Computed values

* amorphous In-Ga-Zn-O (In:Ga:Zn = 3:2:1), In atom (neighbours O at 2.12, 2.14, 2.16, 2.16 and 2.43 Å; nearest metal Ga at 3.06 Å; 2.77 Å from the defect) at an O vacancy holding one H (charge 0; as H on metal; the missing O was bonded to 1 In, 1 Ga and 1 Zn; nearest metals Ga at 1.9 Å, In at 2.0 Å, Zn at 2.3 Å, In at 2.8 Å and Ga at 3.0 Å): LAK on r2SCAN geometries (remark: not checked against measurements; a learned potential made the glass; it may ionize in a larger cell; the isotropic part lacks core polarization; this form is never the stable one in HSE06) isotropic hyperfine constant A$_{iso}$ of ¹¹⁵In 769 MHz, ¹¹⁵In hyperfine interaction along the principal axis of weakest coupling 742 MHz, middle eigenvalue of the In-115 hyperfine matrix (ordered by magnitude) 745 MHz, principal value of A(¹¹⁵In) with the largest magnitude 821 MHz
* adsorbate-free Rh (111) facet, surface Rh atom (bonded to H and 9 Rh, and to C of the adsorbate; 0.1 Å above the adsorbate-free surface's top heavy atom) beside reacted GaMe3 (split into CH3Ga (on Rh) and 2 × CH3 (on Rh)), adsorbate coverage of 1.01 per nm²: r2SCAN+rVV10 (remark: other products may be lower) interatomic distance between bonded Rh and H atoms 1.84 Å, shortest Rh–Rh bond length 2.63 Å, largest bond length d(Rh–Rh) 2.74 Å, distance from surface Rh to the bonded C atom of the adsorbate 2.30 Å
* clean ruthenium (0001) versus OH-terminated amorphous Ta$_{2}$O$_{5}$ (4.7 OH/nm²), initial uptake of tricarbonyl(trimethylenemethane)ruthenium after the inhibitor aniline (100 Pa; a full layer wherever it stays), precursor partial pressure 10 Pa: transition-state theory on rev-vdW-DF2//r2SCAN+rVV10 (no better than guessing on published processes) (remark: this method missed its lab check on sticking probabilities; first steps on ideal surfaces, not a film's selectivity; one patch of a glass that a learned potential made; the slab has a lower form; this approach missed its lab check on selectivity; uptake on Ru(0001) may be too high; uptake on Ta2O5 may be too low) log10 of the uptake rate ratio of Ru(0001) to Ta$_{2}$O$_{5}$ at 150 °C 31.2, log10 of the uptake rate ratio of Ru(0001) to Ta$_{2}$O$_{5}$ at 250 °C 26.2, log10 of the uptake rate ratio of Ru(0001) to Ta$_{2}$O$_{5}$ at 350 °C 22.8
* O on N's site in a stack of amorphous HfO2 and amorphous SiO2 between TiN(001) electrodes with 1.7 more O per nm², in the electrode's outer plane at interface 1 (with the amorphous HfO2), at a site bonded to 5 Ti, 8.6×10¹³ per cm²: DFT-r2SCAN (remark: one site in one model) length of the shortest bond formed by the O atom, with Ti 2.08 Å, net atomic charge of O from Bader analysis -1.39 e
* InAl$_{7}$N$_{8}$ (space group #8), interstitial sodium ($\mathrm{Na_{i}}$), ordered compound, μ$_{i}$ set to the pure elements: DFT-HSE06 (remark: a lower state may be missing; not checked against measurements) formation energy (E$_{F}$ = E$_{g}$/2) 3.52 eV, most stable charge state with the Fermi level at midgap 1 e, energy of formation for net charge +1 with the electron chemical potential at the VBM 1.24 eV
* amorphous In-Ga oxide (In:Ga = 1:5), O atom (bonded to 1 In and 2 Ga; 2.95 Å from the defect) at an O vacancy (charge +2; the missing O was bonded to 3 Ga; nearest metals Ga at 2.0 Å, Ga at 2.2 Å, Ga at 2.3 Å, Ga at 3.2 Å and Ga at 3.9 Å): DFT-r2SCAN (remark: such values missed their lab check; a learned potential made the glass) oxygen-17 quadrupolar coupling C_Q 5.24 MHz, η$_{Q}$ 0.46
* amorphous ZrO2 between TiN(001) electrodes with 5.2 more O per nm², Zr atom (bonded to 8 O at 2.09 to 2.67 Å; bonded to the added O; 3.7 Å into the amorphous ZrO2 from the electrode's outer plane) at interstitial O (1.9 Å into the amorphous ZrO2 from the electrode's outer plane) in a stack: PBEsol ΔSCF on r2SCAN geometries (remark: atoms' shifts narrowly missed their lab check; one small model of the interface; includes a wider rearrangement of the stack; the oxide's binding energies are probably too high) Zr 3d chemical shift with respect to ZrF$_{4}$ vapour (solid's binding energy from the Fermi level, vapour's from the vacuum level) -8.93 eV
* aqueous cleavage of the In-O bond of In(OH)2(H2O)-OGa(OH)2(H2O) (a cluster model of an oxide of In, Ga, Zn or Sn, such as IGZO or ITO) by F⁻, 3 additional explicit water molecules, 1 M etchant, pathway in which the metal first binds the incoming group: ωB97M-V/SMD//B3LYP-D4 (remark: this method missed its lab check; the metal has fewer neighbors than in many solids, so may react far more easily than its film; the metal may hold too few waters; ωB97M-V's barriers on metals are below measured ones; forms with a further bridge, which can be much lower, were left out) Gibbs free energy barrier at 25 °C (largest rise from the reactants or any preceding minimum) 29.9 kJ/mol, log10 of the pseudo-first-order Eyring rate constant per bond in s⁻¹ at 25 °C and 1 mol/L etchant 7.6
* clean Ge(100)-p(2×2) surface with asymmetric dimers, N atom (bonded to 2 H and C, and to Ge of the surface) of intact adsorbed aniline, adsorbate coverage of 0.78 per nm²: HSE06 ΔSCF on r2SCAN+rVV10 geometries (remark: not checked against measurements) N 1s binding energy minus that of N bonded to 2 H and C in gas-phase aniline 0.61 eV
* (101) face of alpha-cristobalite (SiO$_{2}$) bearing 4.9 chlorine atoms per square nanometer, surface O atom (bonded to 2 Si; 2.9 Å below the surface's top heavy atom; one of 8 alike): PBEsol ΔSCF on r2SCAN+rVV10 geometries (remark: its lab check passed, but had no case like this) O 1s CEBE (vs. vacuum, calibrated to one measured line) 538.40 eV
* polar orthorhombic (Pca21) ZrO2 with Gd on 6.25% of the cation sites and compensating vacancies on 1.56% of the O sites, (001) film at 0% biaxial strain, one quasi-random Zr30Gd2O63 cell, uniform polarization reversal with oxygen crossing the cation planes, through Pbcm: HSE06 on r2SCAN+rVV10 geometries (remark: not checked against measurements) ferroelectric switching barrier 182.0 meV per formula unit
* a-InGaZnO$_{4}$, O atom (bonded to 3 Ga; 3.82 Å from the defect) at an O vacancy (charge 0; the missing O was bonded to 2 In and 1 Zn; nearest metals In at 1.8 Å, In at 1.8 Å, Zn at 2.9 Å, Zn at 3.4 Å and Ga at 3.6 Å): LAK on r2SCAN geometries (remark: such values missed their lab check; a learned potential made the glass) oxygen-17 quadrupolar coupling C_Q 5.40 MHz